Calculated properties

[LAK on r2SCAN geometries] a-InGaZnO (In:Ga:Zn = 1:1:2), In atom (neighbours O at 2.09, 2.16, 2.16, 2.31 and 2.57 Å; nearest metal Ga at 3.18 Å; 2.05 Å from the defect) with the most spin in its sphere at an O vacancy with one H 3.6 Å away (charge 0; as H on metal; the missing O was bonded to 1 In, 1 Ga and 2 Zn; the metals nearest to the vacant site are In at 2.0 Å, In at 2.0 Å, Zn at 2.1 Å, Ga at 2.6 Å and Zn at 3.3 Å) (remark: not checked against measurements; a learned potential made the glass; it may ionize in a larger cell; the isotropic part lacks core polarization; this form is never the stable one in HSE06): ¹¹⁵In isotropic hyperfine coupling constant = 1980 MHz, smallest-magnitude eigenvalue of the In-115 hyperfine matrix = 1923 MHz, ¹¹⁵In hyperfine coupling tensor principal component (intermediate in magnitude) = 1928 MHz, ¹¹⁵In hyperfine coupling tensor principal component (largest in magnitude) = 2090 MHz
[r2SCAN] amorphous In-Ga-Zn oxide (In:Ga:Zn = 2:3:1), In atom (neighbours O at 2.10, 2.15, 2.18, 2.18, 2.25 and 2.39 Å; nearest metal Ga at 3.07 Å; 4.1 Å from the defect) at an O vacancy with one H 6.0 Å away (charge 0; as H on metal; the missing O was bonded to 1 In and 2 Ga; the metals nearest to the vacant site are In at 2.0 Å, Zn at 2.2 Å, Ga at 2.5 Å, Ga at 3.0 Å and In at 3.1 Å) (remark: not checked against measurements; a learned potential made the glass; this method's Ga and In couplings were 30 to 70% too small in two measured radicals; the isotropic part lacks core polarization; this form is never the stable one in HSE06): ¹¹⁵In isotropic hyperfine coupling constant = 247 MHz, smallest-magnitude eigenvalue of the In-115 hyperfine matrix = 242 MHz, ¹¹⁵In hyperfine coupling tensor principal component (intermediate in magnitude) = 243 MHz, ¹¹⁵In hyperfine coupling tensor principal component (largest in magnitude) = 257 MHz
[r2SCAN] non-crystalline In-Zn oxide of metal composition In:Zn = 5:1, In atom (neighbours O at 2.03, 2.04, 2.11, 2.24 and 2.44 Å; nearest metal In at 3.00 Å; 3.77 Å from the defect) at an O vacancy holding one H (charge 0; as H on metal; the missing O was bonded to 4 In; nearest metals In at 1.8 Å, In at 2.4 Å, In at 2.7 Å, In at 2.7 Å and Zn at 3.4 Å) (remark: not checked against measurements; a learned potential made the glass; it may ionize in a larger cell; this method's Ga and In couplings were 30 to 70% too small in two measured radicals; the isotropic part lacks core polarization; this form is never the stable one in HSE06): ¹¹⁵In isotropic hyperfine coupling constant = 62.2 MHz, smallest-magnitude eigenvalue of the In-115 hyperfine matrix = 48.9 MHz, ¹¹⁵In hyperfine coupling tensor principal component (intermediate in magnitude) = 53.6 MHz, ¹¹⁵In hyperfine coupling tensor principal component (largest in magnitude) = 83.9 MHz
[r2SCAN] InGaZnO4 in the amorphous phase, In atom (neighbours O at 2.06, 2.14, 2.16, 2.20 and 2.20 Å; H at 2.17 Å; nearest metal Ga at 2.97 Å; 2.17 Å from the defect) at an O vacancy holding one H (charge 0; as H on metal; the missing O was bonded to 3 In and 1 Zn; nearest metals Zn at 1.8 Å, In at 1.9 Å, In at 2.3 Å, In at 2.3 Å and Ga at 3.5 Å) (remark: not checked against measurements; a learned potential made the glass; it may ionize in a larger cell; this method's Ga and In couplings were 30 to 70% too small in two measured radicals; the isotropic part lacks core polarization; this form is never the stable one in HSE06): ¹¹⁵In isotropic hyperfine coupling constant = 235 MHz, smallest-magnitude eigenvalue of the In-115 hyperfine matrix = 227 MHz, ¹¹⁵In hyperfine coupling tensor principal component (intermediate in magnitude) = 228 MHz, ¹¹⁵In hyperfine coupling tensor principal component (largest in magnitude) = 249 MHz
[r2SCAN] amorphous In-Ga oxide (In:Ga = 3:1), In atom (neighbours O at 2.14, 2.14, 2.16, 2.21, 2.22 and 2.25 Å; nearest metal In at 2.99 Å; 2.77 Å from the defect) at an O vacancy with one H 3.9 Å away (charge 0; as H on metal; the missing O was bonded to 1 In and 2 Ga; the metals nearest to the vacant site are Ga at 1.4 Å, In at 2.2 Å, In at 2.5 Å, In at 2.6 Å and In at 3.6 Å) (remark: not checked against measurements; a learned potential made the glass; this method's Ga and In couplings were 30 to 70% too small in two measured radicals; the isotropic part lacks core polarization; this form is never the stable one in HSE06): ¹¹⁵In isotropic hyperfine coupling constant = 52.6 MHz, smallest-magnitude eigenvalue of the In-115 hyperfine matrix = 49.6 MHz, ¹¹⁵In hyperfine coupling tensor principal component (intermediate in magnitude) = 50.2 MHz, ¹¹⁵In hyperfine coupling tensor principal component (largest in magnitude) = 58.2 MHz